Formula  Space group  System  Method  Result
GeGa2Se4  R-3m  -  rev-vdW-DF2  DOS near E_F (about ±0.2 eV) 0.200 states/eV per atom
Fe7Co  Im-3m  uniaxial strain ε = -3% along [110]  GGA-PBE  DOS near E_F (about ±0.2 eV) 0.759 states/eV per atom; degree of spin polarisation around E_F 24.71 %; maximum atom-resolved spin moment 2.439 μ_B; uniaxial stress (tension positive) -6.941 GPa
gold  Im-3m  -  r2SCAN+rVV10  DOS near E_F (about ±0.2 eV) 0.270 states/eV per atom; average electron speed at the Fermi level 14.73 10⁵ m/s; c11 157.1 GPa; c12 166.9 GPa; c44 62.10 GPa
NbMoN2  P-3m1  -1% biaxial strain parallel to (0001)  GGA-PBEsol  DOS near E_F (about ±0.2 eV) 0.377 states/eV per atom; average electron speed at the Fermi level 6.237 10⁵ m/s; strain-induced change in total energy 4.880 meV/atom; ⟨σ_∥⟩ (tension positive) -7.417 GPa